First-principles data

| crystal | system | theory | remark | result |
|---|---|---|---|---|
| the aqueous cleavage of the Si-Si bond of SiHF-Si on an edge of a ten-atom cage cut from silicon and capped with H, as on a (100) face (a cluster model of silicon) by HF with H3O⁺ | 3 further explicit waters, etchant at 1 mol/L, its parts already together, associative path | ωB97M-V/C-PCM//B3LYP-D4 | this method missed its lab check; in ωB97M-V/SMD it lies below a neighboring minimum, so is no barrier from that side | Gibbs energy of the first transition state relative to the separated reactants (Si-F forms and H transfer, 25 °C) 63.0 kJ/mol |
| cleavage of the Si–Cl bond in the Si(SiH3)3–Cl cluster model of halogen-etched silicon by HF2⁻ in aqueous solution | with 2 extra explicit water molecules and 1 M etchant, via an associative route | ωB97M-V/SMD//B3LYP-D4 | this method missed its lab check; in ωB97M-V/SMD it lies below a neighboring minimum, so is no barrier from that side | Gibbs energy of the first transition state relative to the separated reactants (Si-F forms, 25 °C) 13.5 kJ/mol |
| the aqueous cleavage of the Si-Si bond of Si(SiH3)F2-SiH3 (a cluster model of silicon) by OH⁻ | 2 further explicit waters, etchant at 1 mol/L, associative path | PBE0-D3(BJ)/SMD//B3LYP-D4 | this method missed its lab check; no saddle was found, so a constrained structure stands in for it; in ωB97M-V/SMD it lies below a neighboring minimum, so is no barrier from that side | Gibbs energy of the first transition state relative to the separated reactants (Si-O forms, 25 °C) 36.0 kJ/mol |
| wet-etch step in which HF2⁻(aq) breaks the Si-Si bond of SiH2(OH)-Si(SiH3)2GeH3 (cluster model of SiGe) | with 3 extra explicit water molecules and 1 M etchant, via an associative route | r²SCAN-D4/SMD//B3LYP-D4 | this method missed its lab check; no saddle was found, so a constrained structure stands in for it | Gibbs energy of the first transition state relative to the separated reactants (Si-F forms, 25 °C) 52.2 kJ/mol; Gibbs energy of the second transition state relative to the separated reactants (Si-Si breaks, 25 °C) 34.1 kJ/mol |
| splitting of the Ge–N bond of GeF3-NHGe(OH)3 (a molecular model of the oxidised surface of germanium nitride) on reaction with H3PO4 in water | with 3 extra explicit water molecules and 1 M etchant, via an associative route | r²SCAN-D4/SMD//B3LYP-D4 | this method missed its lab check; no saddle was found, so a constrained structure stands in for it | Gibbs energy of the first transition state relative to the separated reactants (Ge-O forms and H transfer, 25 °C) 17.2 kJ/mol |
| aqueous cleavage of the Sn-O bond of Sn(CH3)(OH)2-OSn(OH)2CH3 (a cluster model of a tin-oxo resist) by two HF | route starting with metal binding of the new group, in 1 M pre-associated etchant with 3 extra explicit solvent waters | LC-ωPBE-D3(BJ)/SMD//B3LYP-D4 | this method missed its lab check; includes the metal's uptake of water; the metal may hold too few waters; forms with a further bridge, which can be much lower, were left out | Gibbs energy of the first transition state relative to the separated reactants (Sn-F forms and H transfer, 25 °C) -14.9 kJ/mol; Gibbs energy of the first intermediate relative to the separated reactants (with the bond whole and a new group other than water on the metal, 25 °C) -59.7 kJ/mol; Gibbs energy of the second transition state relative to the separated reactants (Sn-F forms and H transfer, 25 °C) -41.6 kJ/mol; Gibbs energy of the second intermediate relative to the separated reactants (with the bond whole and a new group other than water on the metal, 25 °C) -81.9 kJ/mol; Gibbs energy of the third transition state relative to the separated reactants (Sn-O breaks, 25 °C) -44.4 kJ/mol |
| the aqueous cleavage of the Si-N bond of Si(OSiH3)2(NH2)-NHSiH3 (a cluster model of silicon oxynitride) by H2PO4⁻ | 3 further explicit waters, etchant at 1 mol/L, associative path | PBE0-D3(BJ)/SMD//B3LYP-D4 | this method missed its lab check; no saddle was found, so a constrained structure stands in for it | Gibbs energy of the first transition state relative to the separated reactants (Si-O forms, 25 °C) 39.9 kJ/mol |
| Ge–Si bond cleavage in GeH3-SiH3 (a cluster model of SiGe) by NH2O⁻ in aqueous solution | 3 extra explicit H2O, [etchant] = 1 M, direct route, no adduct | ωB97M-V/C-PCM//B3LYP-D4 | this method missed its lab check; no saddle was found, so a constrained structure stands in for it | Gibbs energy of the first transition state relative to the separated reactants (Ge-O forms and Ge-Si breaks, 25 °C) 95.0 kJ/mol |